Calculated properties

BaGdO (space group No. 14) by r2SCAN -> volume 35 Å³/atom
Ga2O4SeTi (space group No. 12) by r²SCAN+U+rVV10 -> volume 16 Å³/atom